Crystal	Symmetry	Case	Method	Remark	Work function φ [eV]
La3As2S	Immm	(010) surface, 9.0 Å film	HSE06 hybrid DFT	-	2.81
orthorhombic Mg$_3$PdAu (001)	No. 63	d$_{slab}$ = 9.4 Å	HSE06 hybrid DFT	-	4.09
tetragonal BaRh$_2$GaAs (100)	No. 107	d$_{slab}$ = 4.2 Å	r2SCAN+SOC	-	4.47
monoclinic V$_2$MoTe$_6$	No. 12	ultrathin sheet, 2 layers thick	HSEsol	-	4.78
hexagonal Mg$_2$Ga (10$\bar{1}$0)	No. 189	d$_{slab}$ = 9.4 Å	vdW-DF2	-	3.66
CaZr$_5$N$_6$	-	slab cut parallel to the (010) plane, roughly 15 Å in thickness, a {110} face of the cubic parent, outermost nitrogen substituted with oxygen	r2SCAN meta-GGA	-	3.20
orthorhombic LaRhSn$_2$ (001)	No. 63	d$_{slab}$ = 9.2 Å	OFR2	-	4.02
monoclinic Hf$_2$Ni$_2$Zn$_3$ (100)	No. 12	d$_{slab}$ = 4.1 Å	r2SCAN meta-GGA	-	3.73
Hf4NiSi	P4/mcc	(101) surface, 4.0 Å film	r2SCAN meta-GGA	-	3.88
tetragonal MnCoZn$_2$ (100)	No. 139	d$_{slab}$ = 7.3 Å	r2SCAN meta-GGA	-	4.16
tetragonal Mg$_8$Ga (001)	No. 139	d$_{slab}$ = 4.4 Å	DFT (PBEsol)	-	3.55
orthorhombic Ni$_2$GaGe$_2$ (010)	No. 59	d$_{slab}$ = 8.2 Å	HSE06 hybrid DFT	-	4.61
Sc2RuCo	Fm-3m	(110) surface, 11.0 Å film	r2SCAN meta-GGA	-	3.98
tetragonal Mg$_2$Sc$_3$Cu (110)	No. 123	d$_{slab}$ = 6.9 Å	DFT (PBEsol)	-	3.43
monoclinic V$_7$Mo$_2$ (001)	No. 12	d$_{slab}$ = 8.5 Å	AM05	-	3.13
hexagonal Y$_3$NiZn$_2$Al$_3$ (10$\bar{1}$0)	No. 189	d$_{slab}$ = 18.0 Å	HISS	-	2.97
Cu4Zn3Al2	P-3m1	(10-10) surface, 10.8 Å film	DFT (PBEsol)	-	4.54
tetragonal Sr$_2$TaO$_4$ (100)	No. 139	d$_{slab}$ = 4.0 Å	HSE06 hybrid DFT	-	2.60
tetragonal SrRh$_2$Zn$_2$ (100)	No. 139	d$_{slab}$ = 4.3 Å	r2SCAN meta-GGA	-	3.34
BaPd2Au	R-3m	(11-20) surface, 9.2 Å film	HISS	-	3.39
Hf3Si2	P4/mbm	(101) surface, 8.0 Å film	r2SCAN meta-GGA	-	3.76
B2 GdCu (110)	-	d$_{slab}$ = 14.6 Å	DFT (PBEsol)	-	3.11
monoclinic Pd$_8$Cu$_2$In (100)	No. 12	d$_{slab}$ = 6.6 Å	SOGGA	-	4.83
MgTi4N5	Immm	(010) surface, 8.4 Å film	r2SCAN meta-GGA	-	2.74
orthorhombic NbMo$_4$ (010)	No. 69	d$_{slab}$ = 4.5 Å	N12	-	4.17
NbSe$_5$	-	point defect $\mathrm{Te_{Se}}$ (next to 1 Nb and 2 Se) in a sheet, 1 out of 30	HSEsol	doubtful	4.40
monoclinic Ru$_2$Rh$_3$Pt$_4$ (001)	No. 12	d$_{slab}$ = 11.6 Å	HSE06 hybrid DFT	-	5.36
tetragonal NpOI	No. 129	ultrathin sheet, 3 layers thick	rVV10	doubtful	3.96
tetragonal SrCuGaSi$_2$ (100)	No. 119	d$_{slab}$ = 4.3 Å	r2SCAN meta-GGA	-	3.54
rhombohedral AgRu (11$\bar{2}$0)	No. 166	d$_{slab}$ = 8.1 Å	DFT (PBEsol)	-	4.43
tetragonal YCu$_4$Zn$_2$ (100)	No. 139	d$_{slab}$ = 9.5 Å	vdW-DF-cx	-	3.98
cubic ScZrNi$_2$ (110)	No. 225	d$_{slab}$ = 6.7 Å	DFT (PBEsol)	-	3.57